Simulation summary

Compound	Space group	System	experiment	Functional	Remark	Result
InAl3Sb4	Pmm2	-2.25% biaxial strain in the (100) plane	-	PBE	doubtful	ε∞ (isotropic average) 13.75; direction-averaged n(0) 3.708
In3ClBr2	P-6m2	-	-	PBEsol	doubtful	ε∞ (isotropic average) 6.552
InBN2	P3m1	at 4 gigapascals	-	PBEsol	doubtful	ε∞ (isotropic average) 8.015
cubic SrTiO3	Pm-3m	at 8 GPa	SrTiO3 (cubic perovskite, Pm-3m) at ambient pressure: refractive index = 2.38 (at 633 nm, 298 K); SrTiO3 (perovskite, Pm-3m) at ambient pressure: electronic permittivity = 5.2; SrTiO3 (phase not stated) at ambient pressure: size of the birefringence = 0.001 (single crystal, 99% 18O-substituted, ferroelectric, approximate low-temperature maximum, zero field, rotating analyzer)	PBE	-	ε∞ (isotropic average) 6.251; direction-averaged n(0) 2.500; ne − no 0.000